First-principles data

compound & case & theory & remark & E_rel of the initial state (ref. charge-neutral passivated site alone and free NH3) [eV] \\
\hline
SiO2 on Si0.75Ge0.25(001) strained to Si & Si dangling bond (backed by two Si and one Ge, a model of the Pb1 centre) near the interface, 1.0 Å into the Si0.75Ge0.25 from interface 1, total charge 0, reaction: Si-H + NH3 → Si-NH2 + H2 & HSE06 & one path at one site in one model; the bonds that change differ from those named; an end point may not be fully relaxed; the path dips below its start; not checked against measurements & 0.05 \\